Compound; Symmetry; Theory; Result
MnTi(BO3)2; No. 148; r²SCAN+U; "in-plane (ab) electron effective mass 13 m_0; electron effective mass along c 18 m_0"
K5SbO4Br2; Amm2; r²SCAN+rVV10; "electron m* (∥ b) 0.54 m_0; electron effective mass along c 0.58 m_0; m_e*[100] 0.64 m_0"
C14H11FN2OS; P-1; r²SCAN+rVV10; "electron effective mass at 3° from the normal to the bc plane 3.2 m_0; electron effective mass in a direction tilted 6 degrees from the c axis 11 m_0; effective electron mass at 6° to the b* axis 21 m_0"
Al2S3 (aluminium sulphide); No. 12; r2SCAN meta-GGA; "electron effective mass at 14° from c* 0.46 m_0; electron m* (∥ b) 0.48 m_0; m_e* at 14° from a 0.64 m_0"